Within r²SCAN+rVV10, the neutral V_Li defect in lithium indium selenide (LiIn5Se8) (F-43m) (Li-rich) is found to have a defect formation enthalpy ΔH_f of 3.4 eV. Within r2SCAN meta-GGA, the neutral V_N defect in cobalt molybdenum nitride (CoMoN2) (P6_3/mmc) (N-rich) is found to have a defect formation enthalpy ΔH_f of 2.0 eV.